Crystal  Case  Functional  Remark  Result
3C-SiC (F-43m) with V on 3.12% of the C sites (1.5×10²¹ cm⁻³)  periodic array of neutral dopants, at the undoped r2SCAN lattice, site symmetry 3m, no spin-orbit coupling  TASK on r2SCAN geometries  not checked against measurements; the valence band edge is ill-defined  majority-channel V d-level centroid in the conduction band, E − E_VBM 4.30 eV; lower band edge of the majority-channel V d resonance in the conduction band with respect to the VBM 3.57 eV; top of the spin-majority V d-derived band in the CB, measured from the VBM 4.81 eV; occupation of the majority-spin V d level in the conduction band 0.0 %; percentage of the majority-spin V d level in the conduction band residing on V 32 %
protolytic cleavage of a ligand from NbF₅ by CH₃C(O)OH yielding Nb(CH₃C(O)O)F₄ and HF in the gas phase  -  transition-state theory with Eckart tunneling on ωB97M-V//ωB97X-D3(BJ)  this method missed its lab check on rates; overstated, as the saddle lies below the reactants  log10 of the per-collision reaction probability at 100 °C in the high-pressure limit -4.5; log10 of the per-collision reaction probability at 200 °C in the high-pressure limit -4.7; log10 of the per-collision reaction probability at 300 °C in the high-pressure limit -4.8; log10 of the per-collision reaction probability at 400 °C in the high-pressure limit -4.9